| Formula | Space group | Theory | net spin moment [μ_B/atom] |
|---|---|---|---|
| rhombohedral Mn$_3$TiS$_6$ | R3 | r²SCAN | 1.30 |
| tetragonal KCoO$_2$ | P4/nmm | r²SCAN+U | 0.00 |
| tetragonal Cd$_2$NiF$_6$ | P4$_2$/mnm | r²SCAN+U | 0.00 |
| cubic TiCrRhGa | F-43m | r²SCAN | 0.95 |
| rhombohedral Li$_4$U$_3$TiS$_8$ | R-3m | r²SCAN | 0.62 |
| TlUSeS2 | Pmmn | r²SCAN+rVV10 | 0.20 |
| tetragonal ZnMn$_2$O$_4$ | I4$_1$/a | r²SCAN+U | 0.00 |
| tetragonal CsKEu$_2$Bi$_2$ | P4mm | r²SCAN+rVV10 | 2.33 |
| monoclinic NaPaBrCl$_4$ | C2/m | r²SCAN+rVV10 | 0.00 |
| hexagonal Sc$_2$Tl | P6$_3$/mmc | r²SCAN | 0.00 |
| orthorhombic CsCdPdF$_6$ | Imma | r²SCAN | 0.00 |
| cubic Cs$_3$Pb$_4$Cl$_{12}$ | Im-3 | r²SCAN+rVV10 | 0.00 |